Calculated properties

Formula & Symmetry & Case & Theory & Remark & Substitution energy [eV] \\
\hline
triclinic MgHfZn₁₁ & P-1 & substitutional Li impurity at the Zn site (site 5 of 7), 1 in 22 & GGA-PBEsol & - & -0.22 \\
tetragonal Ge₁₃C & I-4m2 & substitutional Sb impurity at the Ge site (site 4 of 7), 1 in 26 & N12 & doubtful: it includes the strain energy of another functional's geometry & 0.83 \\
orthorhombic trizinc divanadate (Zn₃V₂O₈) & Cmce & substitutional Ir impurity at the Zn site (site 2 of 2), 1 in 6 & GGA-PBEsol & - & 3.56 \\
rhombohedral Ti₆NbMoC₄ & R3m & substitutional Hf impurity at the Ti site (site 1 of 2), 1 in 12 & SevenNet-l3i5 (machine-learned potential) & - & 0.07 \\
tetragonal zirconium monosulfide (ZrS) & I4₁md & substitutional Mo impurity at the Zr site, 1 in 18 & MACE-MPA-0 (machine-learned potential) & - & 2.84 \\
rhombohedral La₂RuNi₃ & R-3m & substitutional Y impurity at the La site, 1 in 8 & r²SCAN & - & -0.19 \\
monoclinic AgSn₂As₃ & Cc & substitutional Ge impurity at the As site (site 1 of 3), 1 in 18 & PET-OMAD-S (machine-learned potential) & - & 0.36 \\
Pt2Zn3Sn2 & P63/mmc & Mg substituting for Sn, 1 in 12 & GGA-PBEsol & - & -0.22 \\
triclinic BaIr₈P₄ & P-1 & substitutional As impurity at the P site, 1 in 8 & TM & doubtful: it includes the strain energy of another functional's geometry & 0.90 \\
Ga3Al4P2As5 & R3m & Se substituting for As (site 1 of 5), 1 in 15 & HSE & - & 0.84 \\
tetragonal MnPd₁₄Cu & P4/mmm & substitutional Pt impurity at the Pd site (site 4 of 5), 1 in 28 & r²SCAN & - & -0.18 \\
cubic Ti₂WAl & Fm-3m & substitutional Zr impurity at the Ti site, 1 in 16 & HSE & - & 0.49 \\
kesterite copper zinc tin selenide & I-4 & substitutional Pd impurity at the Sn site, 1 in 4 & OFR2 & doubtful: it includes the strain energy of another functional's geometry & 1.16 \\
Zr6B2CS3 & P-1 & Br substituting for S (site 1 of 2), 1 in 9 & r²SCAN & - & 1.82 \\
TaMoSSe3 & P3m1 & Sb substituting for S (next to 3 Mo), 1 in 6 & HSE06+D3(BJ) & - & 2.32 \\
orthorhombic CaLa₃Se₄ & Cmmm & substitutional S impurity at the Se site (next to 2 Ca and 4 La), 1 in 16 & HSE & doubtful: it includes the strain energy of another functional's geometry & -0.23 \\
rock-salt ThGe & - & substitutional Si impurity at the Ge site, 1 in 16 & GGA-PBEsol & - & 0.32 \\
ScRhPtSn & I-4m2 & Fe substituting for Rh, 1 in 8 & GGA-PBEsol & - & 1.39 \\
monoclinic TiMoNi₄Si₉ & Cm & substitutional Cu impurity at the Ni site (site 4 of 4), 1 in 12 & GGA-PBEsol & - & 1.78 \\
rhombohedral Al₂B₄N₅As & R3 & substitutional Ge impurity at the Al site (site 2 of 2), 1 in 8 & HSE & doubtful: it includes the strain energy of another functional's geometry & 5.34 \\
orthorhombic Y₃TaO₇ & Cmcm & substitutional Hf impurity at the Ta site, 1 in 4 & r²SCAN & doubtful & 1.18 \\
cubic TiW₂ & Fd-3m & substitutional Zr impurity at the Ti site, 1 in 8 & r²SCAN-L & - & -0.52 \\
monoclinic Ge₂Si₃C₃ & Pm & substitutional Al impurity at the C site (site 1 of 3), 1 in 12 & HSE & - & 1.08 \\
cubic SrYIr₄ & F-43m & substitutional La impurity at the Sr site, 1 in 4 & DFT-LDA & - & -1.21 \\
tetragonal TaPd & P4/nmm & substitutional Ti impurity at the Pd site, 1 in 16 & SevenNet-l3i5 (machine-learned potential) & - & 0.66 \\
monoclinic ordered Sn₀.₃Ge₀.₆Si₀.₁ & Cm & substitutional Sb impurity at the Ge site (site 2 of 6), 1 in 18 & GGA-PBEsol & - & 0.63 \\
tetragonal Rb₃MgH₅ & I4/mcm & substitutional In impurity at the Mg site, 1 in 4 & GGA-PBEsol & - & 2.05 \\
skutterudite IrP3 & Im-3 & As substituting for P, 1 in 24 & GGA-PBEsol & - & 0.56 \\
tetragonal PtNi₂Cu₃Al₆ & P4mm & substitutional Ag impurity at the Ni site (site 1 of 2), 1 in 8 & MACE-MPA-0 (machine-learned potential) & - & 1.69 \\
tetragonal Al₃P₂As & P-4m2 & substitutional Si impurity at the Al site (site 4 of 4), 1 in 24 & GGA-PBEsol & - & 1.52 \\
hexagonal aluminium diboride (AlB₂) & P6/mmm & substitutional As impurity at the Al site, 1 in 18 & GGA-PBEsol & doubtful & 3.04 \\
monoclinic TaAt₄ & C2/m & substitutional S impurity at the At site (site 3 of 3), 1 in 24 & optB86b-vdW & doubtful: it includes the strain energy of another functional's geometry & -0.13 \\